Computed values

crystal  space group  functional  volume per atom [Å^3/atom]
magnesium zinc sulfide (MgZnS2)  #8  optB88-vdW  21.5
Y2Tl2TeS3  #8  GGA-PBEsol  26.9
GeSi3  #148  GFN1-xTB (tight binding)  20.8
Zr6Ti4AgAu intermetallic  #139  r²SCAN  20.2